Simulation summary

crystal & symmetry & system & lab value & functional & remark & calculated band gap [eV] \\
\hline
GeSi$_6$ & R3m & +4.5% shear strain between [11-20] and [1-100] & - & GFN1-xTB (tight binding) & doubtful: the gap is so narrow that the bands may be crossed or inverted & 0.06 \\
Cd$_2$Cl$_6$Zn & P$\bar{3}$m1 & +4.5% uniaxial strain along [11-20], other dimensions held & - & DFT-PBE & - & 3.54 \\
B1 AgCl & - & on the lattice of NaCl & unstrained AgCl (Fm-3m): band gap 3.2 eV (indirect) & GW (G0W0 from LDA) & - & 2.43 \\
MoSTe & R3m & - & - & DFT (LDA) & - & 0.24 \\
NbNi$_2$Si$_3$Ti$_2$ & Pm & - & - & DFT-PBEsol & - & 0.00 \\
pyrochlore O$_7$Pb$_2$Ta$_2$ & Fd$\bar{3}$m & - & - & hybrid DFT (HSE06) & - & 2.55 \\
wurtzite BP & P6$_3$mc & +1% biaxial strain in the (0001) plane, other dimensions held & unstrained BP (zinc blende, F-43m): band gap 2.0 eV & GW (G0W0 from PBE) & - & 1.82 \\
AsIn$_3$P$_2$ & Imm2 & - & - & HSE06@PBE & - & 0.93 \\
Pt$_2$SSe$_2$Te & Pm & - & - & LAK & - & 0.00 \\
HO$_3$Ta & R$\bar{3}$ & - & HO3Ta (phase not stated): optical gap 4.7 eV (powder, described as N-doped, UV-vis diffuse reflectance) & PBE0@PBE & - & 5.13 \\
O$_5$TiW & Pmn2$_1$ & at 10 GPa & - & r2SCAN+SOC & - & 1.15 \\
TiVO3 & R3c & on the lattice of CrVO3 & - & hybrid DFT (HSE06) & - & 0.00 \\
MgO$_3$Si & C2/m & +1.5% uniaxial strain along [010] & unstrained MgO3Si (enstatite, Pbca): band gap 8.8 eV (300 K, normal-incidence specular reflectance) & DFT-PBEsol & - & 4.17 \\
double perovskite Ba$_2$MgO$_6$W & Fm$\bar{3}$m & - & - & DFT-PBE & - & 2.86 \\
Al$_4$S$_3$Se & P3m1 & on the lattice of Ga4SeS3 & - & HSE06@PBE & - & 1.85 \\
GaInO$_6$Sc$_2$ & P$\bar{3}$m1 & +2% biaxial strain in the (0001) plane & - & r2SCAN0 & - & 4.52 \\